{"compound": "4H-silicon carbide", "system": "Sc-for-Si substitution neighboring a vanadium-for-Si substitution, 4H polytype, charge 0, on the Si site with 4 C at 1.88 to 1.89 Å and the Si site with 4 C at 1.89 to 1.90 Å, atom: V with 4 C at 1.83 to 1.96 Å, part of the defect", "method": "PBEsol ΔSCF on r2SCAN geometries", "remark": "such values missed their lab check, which had only other elements; less sure, as charge may have moved towards the hole", "core-level V 2p binding-energy shift relative to vanadium (V, not a vacancy) on Si's site at charge +1 [eV]": -0.68}